First-principles data

hexagonal GaN, N-site S complexed with a Ga monovacancy, charge 0, spin 1, about C1 symmetry, nucleus: S with 3 Ga at 2.25 to 2.29 Å, part of the defect, 3.07 Å from the atom with the most spin / hybrid DFT (HSE06) (remark: the isotropic part lacks core polarization) / smallest-magnitude principal component of A(³³S) 15.2 MHz / ³³S HFC tensor principal component (intermediate in magnitude) 16.4 MHz / largest-magnitude principal component of A(³³S) 22.6 MHz
monoclinic HfO₂, Hf-site Nb complexed with O-site S, charge 0, spin 1/2, on the O site with 3 Hf at a mean 2.08 Å, about C1 symmetry, nucleus: S with 1 Nb at 2.31 Å and 2 Hf at 2.38 to 2.53 Å, part of the defect, 2.31 Å from the atom with the most spin / hybrid DFT (HSE06) (remark: the isotropic part lacks core polarization) / smallest-magnitude principal component of A(³³S) -2.39 MHz / ³³S HFC tensor principal component (intermediate in magnitude) -6.86 MHz / largest-magnitude principal component of A(³³S) -8.62 MHz
4H-SiC, C-site O complexed with C-site S, 4H polytype, charge +1, spin 1/2, on the hexagonal site of C and the hexagonal site of C, about C1 symmetry, nucleus: S with 4 Si at 2.15 to 2.48 Å, part of the defect, 3.61 Å from the atom with the most spin / hybrid DFT (HSE06) (remark: probably depends on the cell's size; sensitive to the k-mesh; the isotropic part lacks core polarization) / smallest-magnitude principal component of A(³³S) 1.61 MHz / ³³S HFC tensor principal component (intermediate in magnitude) 2.11 MHz / largest-magnitude principal component of A(³³S) 6.04 MHz
C (space group #227), substitutional S complexed with substitutional Si, charge -1, spin 1/2, about Cs symmetry, nucleus: S with 3 C at 1.72 to 1.97 Å and 1 Si at 1.93 Å, part of the defect, 1.97 Å from the atom with the most spin / hybrid DFT (HSE06) (remark: the isotropic part lacks core polarization) / smallest-magnitude principal component of A(³³S) 129 MHz / ³³S HFC tensor principal component (intermediate in magnitude) 131 MHz / largest-magnitude principal component of A(³³S) 203 MHz